First-principles data

1. tetragonal polymorph of ZrO2 (P42/nmc) with 6.25% of its cation sites taken by Al and 3.12% by W, stress-free, one quasi-random Zr29Al2WO64 cell: PBEsol (remark: the same calculation in r2SCAN+rVV10 missed its lab check; the tetragonal cell is distorted, and is tetragonal only on average) direction-averaged clamped-strain static permittivity 42.5, smallest principal static relative permittivity, strain-clamped 19.9, intermediate principal clamped static permittivity ε^S 44.3, ε_max^S (static, largest principal value) 63.1